DFT results

Within r2SCAN+U, CoBiSbO6 in P4_2nm, tetragonal (at 600 K) is found to have a phononic part of the thermal conductivity for heat flow along the crystallographic a axis of 6.3 W/(m K), a lattice thermal conductivity κ_l in the b direction of 6.3 W/(m K) and a phonon thermal conductivity parallel to c of 6.6 W/(m K).

Within r2SCAN+rVV10, CdTl2GeTe4 in I-42m, tetragonal (at 300 K) is found to have a κ_ph of 0.36 W/(m K), a phonon thermal conductivity of the isotopically pure crystal of 0.37 W/(m K), a phonon thermal conductivity for a grain size of 100 nm of 0.33 W/(m K), a lattice thermal diffusivity (D_lat) of 0.28 mm²/s, a C_V of 1.28 MJ/(m³ K) and a specific-heat-weighted anharmonic phonon linewidth in percent of frequency of 6.4.

Within r2SCAN+rVV10, HgGaSbTe in R3m (at 300 K) is found to have a κ_ph of 1.9 W/(m K), a phonon thermal conductivity of the isotopically pure crystal of 1.9 W/(m K), a phonon thermal conductivity for a grain size of 100 nm of 1.5 W/(m K), a lattice thermal diffusivity (D_lat) of 1.4 mm²/s, a C_V of 1.28 MJ/(m³ K) and a specific-heat-weighted anharmonic phonon linewidth in percent of frequency of 4.5.

Within r2SCAN, Bi2MgS4 in C2/m (at 300 K) is found to have a phononic part of the thermal conductivity for heat flow along the crystallographic a axis of 1.7 W/(m K), a lattice thermal conductivity κ_l in the b direction of 3.5 W/(m K) and a phonon thermal conductivity parallel to c of 0.81 W/(m K).